Calculations on Zn3PAs [Pmm2, #25] with PBEsol yield a ρ of 5.376 g/cm³, a mean nearest-neighbour distance of 2.451 Å, a unit-cell parameter a of 3.946 Å, a cell length b of 4.020 Å, a unit cell dimension c of 5.881 Å and a mean distance d_avg of the 6 nearest atoms from the As site of 2.517 Å.